DFT results

With r²SCAN+D3(BJ), we obtain for orthorhombic AgGaOS (Pmm2) a density of states within about 0.2 eV of the Fermi level of 0.075 states/eV per atom.
Calculations on orthorhombic SrPb (Cmcm) with SCAN yield a density of states within about 0.2 eV of the Fermi level of 0.406 states/eV per atom and a mean Fermi velocity of 5.063 10⁵ m/s.
Calculations on trigonal LiTi3S6 (P-3m1) (biaxial ε∥ = +1%, (0001) plane) with GFN1-xTB (tight binding) (remark: doubtful: it relaxed to a cell whose proportions differ from the given one's by over 8%) yield a density of states within about 0.2 eV of the Fermi level of 1.176 states/eV per atom, an energy relative to the unstrained cell of 1.346 meV/atom and a mean in-plane stress, positive in tension of 1.130 GPa.
With DFT (PBE), we obtain for tetragonal KLaNb2O6 (P4/mmm) (biaxial ε∥ = +1%, (100) plane) a density of states within about 0.2 eV of the Fermi level of 0.303 states/eV per atom, an energy relative to the unstrained cell of 2.860 meV/atom and a mean in-plane stress, positive in tension of 3.590 GPa.
With RPBE, we obtain for rhombohedral TiMoC2 (R-3m) a density of states within about 0.2 eV of the Fermi level of 0.326 states/eV per atom and a mean Fermi velocity of 5.308 10⁵ m/s.
Calculations on tetragonal ZrHfN2 (P4/mmm) with PW91 yield a density of states within about 0.2 eV of the Fermi level of 0.308 states/eV per atom and a mean Fermi velocity of 10.10 10⁵ m/s.
With DFT (PBE), we obtain for cubic Fe3Ni (Pm-3m) (lattice parameters set to Fe3Pt values) a density of states within about 0.2 eV of the Fermi level of 1.237 states/eV per atom, a mean Fermi velocity of 2.525 10⁵ m/s, a spin polarisation near the Fermi level of -77.14 % and a largest spin moment on one atom of 2.798 μB.
With DFT (PBE), we obtain for hexagonal InTl3C3 (P-6m2) a density of states within about 0.2 eV of the Fermi level of 0.193 states/eV per atom.